DFT results

crystal, system, method, remark, segregation energy from the film's middle (negative if favorable) [eV per Ti]
vacuum-separated Hf0.5Zr0.5O2 (001) slab containing 6 cation layers and constructed from the monoclinic structure (space group P21/c), "Hf and Zr in alternate planes, 2×1 cell, bare, doped with 1 Ti for Hf per 53 Å² cell, dopants in the outermost cation layer at the face with the lower vacuum level before doping", LDA on r2SCAN+rVV10 geometries, the same calculation in r2SCAN+rVV10 missed its lab check; includes a lasting rearrangement of the host, -0.996